Li₂Ba₂Ta₃O₁₀(001) (I4/mmm, No. 139) by DFT (r2SCAN) → work function 1.94 eV
SnS with 10^19.5 potassium dopant atoms per cubic centimetre, synthesized at 650 °C with the anion share set to 1 by VASP (PBEsol with hybrid band edges) (remark: in holes, at the solubility limit) → log10 of the doping limit per cm³ 20.00